Calculated properties

tetragonal Ho2PtGa8 [P4/mmm] by r2SCAN meta-GGA => enthalpy of formation -0.58 eV per atom
tetragonal CuCd2GaSe4 [I-42m] by r2SCAN+rVV10 => enthalpy of formation -0.62 eV per atom
tetragonal BaAg2O2 [I4_1/amd] by HSE06 hybrid DFT => enthalpy of formation -1.13 eV per atom
tetragonal BeCdGe2P4 [I-4] by r2SCAN meta-GGA => enthalpy of formation -0.21 eV per atom
pseudobrookite cobalt dititanate by r2SCAN+U => enthalpy of formation -2.81 eV per atom
gamma-magnesium orthogermanate by r2SCAN meta-GGA => enthalpy of formation -2.58 eV per atom
Ca2Zn5Ge [Cmcm] by r2SCAN+rVV10 => enthalpy of formation -0.36 eV per atom
monoclinic BaSiSe3 [C2/m] by r2SCAN+rVV10 => enthalpy of formation -1.33 eV per atom
triclinic Y11NbF36 [P1] by r2SCAN meta-GGA => enthalpy of formation -4.32 eV per atom
Ag2MgSiSe4 [Pc] by r2SCAN+rVV10 => enthalpy of formation -0.60 eV per atom
monoclinic Ba3Pt2O7 [Cc] by r2SCAN+rVV10 => enthalpy of formation -1.90 eV per atom
tetragonal CaZrBi [I4/mmm] by r2SCAN+rVV10 => enthalpy of formation -0.68 eV per atom
DyIr3B2 [P6/mmm] by r2SCAN meta-GGA => enthalpy of formation -0.77 eV per atom
CuGeAsS [Pmn21] by r2SCAN+rVV10 => enthalpy of formation -0.26 eV per atom
monoclinic Mg5VO6 [C2/m] by r2SCAN+U => enthalpy of formation -2.88 eV per atom
triclinic Pb24Ti7GeO40 [P1] by r2SCANh => enthalpy of formation -1.87 eV per atom